Crystal & Space group & Case & Functional & Remark & Result \\
\hline
Si2C & Cm & - & hybrid DFT (HSE06) & - & electronic density of states near the Fermi level (within about 0.4 eV) 0.092 states/eV per atom \\
SnPd$_{2}$Ca & - & (001)-cut slab, ~11 Å thick, indexed on the ordered crystal's axes, outermost Ca replaced by Sr & N12 & - & workfunction 2.10 eV \\
ZnCaSi & P6$_{3}$/mmc & Cu$_{\mathrm{Zn}}$, sublattice concentration 1/8 & DFT (r2SCAN) & - & ΔE$_{sub}$ 0.12 eV \\
YNi4As2 & P42/mnm & (001) surface, 3.7 Å film & hybrid DFT (HSE06) & - & workfunction 4.42 eV \\
L12 SnPt$_{3}$ & Pm$\bar{3}$m & Be$_{\mathrm{Pt}}$, doped with 8.33% beryllium & DFT (PBEsol) & - & lattice parameter a 3.986 Å; average distance from the dopant site to its 12 nearest neighbors 2.765 Å; ΔV/V (per-atom volumes) -1.537 % \\
Ba4Pt4Ga6SnPb & P1 & - & DFT (r2SCAN) & - & electronic density of states near the Fermi level (within about 0.4 eV) 0.484 states/eV per atom; E$_{mix}$ (ref. Ba$_{2}$Pt$_{2}$Ga$_{3}$Sn and Ba$_{2}$Pt$_{2}$Ga$_{3}$Pb, both Cm) 0.394 meV/atom \\
Ni$_{2}$CoB & Cmcm & (110)-oriented surface, 12.9-Å-thick slab & DFT (r2SCAN) & - & electronic density of states near the Fermi level (within about 0.2 eV) 0.659 states/eV per atom; spin polarization near the Fermi level -44.57 %; largest single-site spin moment (m$_{max}$) 1.914 μ_B \\
ZnAgPtSc & - & (110)-cut slab, around 9 Å in thickness & DFT (r2SCAN) & - & theoretical electronic band gap 0.00 eV \\
mercuric cyanamide & P2$_{1}$/c & Ge$_{\mathrm{N}}$ (3-fold site), sublattice concentration 1/16 & DFT (LDA) & doubtful: it includes the strain energy of another functional's geometry & ΔE$_{sub}$ 1.42 eV \\
Pd$_{2}$Mo & Cmcm & (100)-oriented surface, 12.3-Å-thick slab & r2SCAN+SOC & doubtful: it includes the strain energy of another functional's geometry & surface energy 2.35 J m-2 \\
VMgO$_{3}$ & Cmcm & - & DD-r2SCANH & doubtful & theoretical widest gap in the density of states around E$_{F}$ 5.532 eV \\
TlSe-type GaInTe$_{2}$ & I4/mcm & Sb$_{\mathrm{Ga}}$, sublattice concentration 1/8 & HSE12 & - & theoretical widest gap in the density of states around E$_{F}$ 0.408 eV; theoretical E$_{LUMO}$ − E$_{HOMO}$ 0.408 eV \\
SrTa2V2O11 & Cm & Nb substituting for V (site 2 of 2), 1 in 4 & BLYP & doubtful: it includes the strain energy of another functional's geometry & ΔE$_{sub}$ -0.41 eV \\
Ga$_{2}$AlCu$_{2}$Sc & Cccm & - & mBEEF & doubtful: it includes the strain energy of another functional's geometry & E$_{mix}$ (ref. ScCu$_{2}$Al$_{3}$ and ScCu$_{2}$Ga$_{3}$, both P6/mmm) -14.14 meV/atom \\
IrPt3Sb8 & R-3 & neutral Pt vacancy, 24-atom cell, from the pure elements & DFT (r2SCAN) & - & E$_{form}$ 3.55 eV \\
AuAgMg$_{4}$Ba$_{2}$Si$_{2}$ & Amm2 & - & DFT (PBEsol) & - & ΔE$_{f}$ -0.40 eV atom⁻¹ \\